DFT results

compound, case, theory, remark, shift of the onset of the O K-edge absorption (relative to the same atom without the defect) [eV], shift of the centroid of the O K-edge absorption (relative to the same atom without the defect) [eV]
a-InGaZnO (In:Ga:Zn = 3:1:2), "O atom (neighbours Ga at 1.88 Å (which has 3 O), Zn at 1.96 Å (4 O), In at 2.24 Å (5 O), Zn at 2.31 Å (4 O); 2.24 Å from the defect) at an O vacancy (charge 0; the missing O was bonded to 2 In, 1 Ga and 1 Zn; nearest metals Ga at 1.5 Å, In at 1.9 Å, Zn at 2.0 Å, In at 2.6 Å and Ga at 3.0 Å)", LAK with a full core hole on r2SCAN geometries, such values missed their lab check; a learned potential made the glass, -0.15, -0.43
amorphous In-Zn oxide (In:Zn = 1:3), "O atom (of a hydroxyl; neighbours Zn at 2.04 Å (which has 5 O), Zn at 2.10 Å (4 O), In at 2.32 Å (6 O); H at 0.970 Å; 0.97 Å from the defect) at interstitial H (charge +1; as a hydroxyl; nearest metals Zn at 2.4 Å, Zn at 2.4 Å, Zn at 2.4 Å, In at 2.5 Å and In at 2.7 Å)", r2SCAN with a full core hole, such values missed their lab check; a learned potential made the glass, 1.88, 0.67
amorphous In-Ga-Zn oxide (In:Ga:Zn = 2:1:2), "O atom (neighbours Ga at 1.82 Å (which has 4 O), Zn at 2.01 Å (4 O), In at 2.08 Å (4 O); 2.77 Å from the defect) at an O vacancy (charge +2; the missing O was bonded to 1 Ga and 3 Zn; nearest metals Ga at 2.1 Å, Zn at 2.2 Å, Zn at 2.3 Å, Zn at 2.7 Å and Zn at 3.2 Å)", r2SCAN with a full core hole, such values missed their lab check; a learned potential made the glass; includes a lasting rearrangement of the glass, -0.17, 0.12
amorphous In-Zn oxide (In:Zn = 1:1), "O atom (neighbours In at 2.09 Å (which has 5 O), In at 2.19 Å (6 O), In at 2.28 Å (6 O), In at 2.34 Å (5 O); 2.37 Å from the defect) at an O vacancy (charge +2; the missing O was bonded to 3 In and 1 Zn; nearest metals Zn at 2.1 Å, In at 2.2 Å, In at 2.5 Å, In at 2.7 Å and Zn at 3.4 Å)", r2SCAN with half a core hole, such values missed their lab check; a learned potential made the glass, -0.15, -0.06
amorphous InGaZnO4 of low density (4.75 g/cm³), "O atom (neighbours Ga at 1.84 Å (which has 4 O), Ga at 1.90 Å (4 O), In at 2.11 Å (4 O); 2.3 Å from the defect) at an O vacancy (charge +2; the missing O was bonded to 1 In and 2 Ga; nearest metals In at 2.5 Å, Ga at 2.6 Å, Ga at 2.8 Å, Zn at 3.3 Å and Zn at 3.3 Å)", r2SCAN with half a core hole, such values missed their lab check; a learned potential made the glass, -0.37, -0.17
a-InGaZnO (In:Ga:Zn = 5:1:6), "O atom (neighbours Zn at 1.94 Å (which has 3 O), In at 2.09 Å (6 O), In at 2.16 Å (6 O); 3.1 Å from the defect) at an O vacancy (charge 0; the missing O was bonded to 1 In, 1 Ga and 1 Zn; nearest metals Zn at 1.5 Å, Ga at 1.7 Å, In at 2.7 Å, Zn at 3.2 Å and Zn at 3.4 Å)", r2SCAN with half a core hole, such values missed their lab check; a learned potential made the glass; it may ionize in a larger cell, -0.40, 0.04
"indium gallium oxide (amorphous, 3 In per 1 Ga)", "O atom (neighbours In at 2.04 Å (which has 6 O), In at 2.06 Å (5 O), In at 2.07 Å (3 O); 3.63 Å from the defect) at an O vacancy (charge 0; the missing O was bonded to 4 In; nearest metals In at 1.8 Å, In at 2.2 Å, In at 2.3 Å, In at 2.4 Å and Ga at 3.6 Å)", r2SCAN with half a core hole, such values missed their lab check; a learned potential made the glass, 0.12, -0.04
a-InGaZnO (In:Ga:Zn = 1:2:1), "O atom (neighbours Ga at 1.88 Å (which has 4 O), Zn at 2.03 Å (4 O), Zn at 2.05 Å (4 O); 3.58 Å from the defect) at an O vacancy (charge +2; the missing O was bonded to 1 In and 2 Ga; nearest metals In at 1.8 Å, Ga at 2.1 Å, Ga at 2.9 Å, Zn at 3.2 Å and Ga at 3.3 Å)", r2SCAN with half a core hole, such values missed their lab check; a learned potential made the glass, 0.02, -0.67
a-InGaZnO (In:Ga:Zn = 1:3:2), "O atom (of a hydroxyl; neighbours Zn at 2.03 Å (which has 5 O), In at 2.11 Å (6 O), Zn at 2.23 Å (6 O); H at 0.967 Å; 0.97 Å from the defect) at interstitial H (charge +1; as a hydroxyl; nearest metals Zn at 2.4 Å, In at 2.4 Å, Zn at 2.5 Å, Zn at 2.7 Å and Zn at 2.7 Å)", LAK with a full core hole on r2SCAN geometries, such values missed their lab check; a learned potential made the glass, 1.53, 0.80
a-InGaZnO (In:Ga:Zn = 1:1:4), "O atom (of a hydroxyl; neighbours Zn at 1.98 Å (which has 4 O), In at 2.06 Å (5 O); H at 0.985 Å; 0.99 Å from the defect) at interstitial H (charge +1; as a hydroxyl; nearest metals Zn at 2.3 Å, Ga at 2.5 Å, Zn at 2.5 Å, In at 2.6 Å and Zn at 2.9 Å)", LAK with a full core hole on r2SCAN geometries, such values missed their lab check; a learned potential made the glass; includes a lasting rearrangement of the glass, 1.64, 1.21
amorphous Ga2O3, "O atom (of a hydroxyl; neighbours Ga at 1.87 Å (which has 4 O), Ga at 1.95 Å (5 O); H at 1.002 Å; 1.0 Å from the defect) at interstitial H (charge +1; as a hydroxyl; nearest metals Ga at 2.4 Å, Ga at 2.4 Å, Ga at 2.7 Å, Ga at 2.7 Å and Ga at 2.7 Å)", LAK with a full core hole on r2SCAN geometries, such values missed their lab check; a learned potential made the glass, 2.05, 0.97
"indium gallium oxide (amorphous, 1 In per 1 Ga)", "O atom (of a hydroxyl; neighbours Ga at 1.92 Å (which has 5 O), In at 2.21 Å (6 O), In at 2.52 Å (6 O); H at 0.969 Å; 0.97 Å from the defect) at interstitial H (charge +1; as a hydroxyl; nearest metals Ga at 2.4 Å, In at 2.6 Å, Ga at 2.9 Å, In at 3.0 Å and In at 3.2 Å)", LAK with a full core hole on r2SCAN geometries, such values missed their lab check; a learned potential made the glass, 2.11, 1.02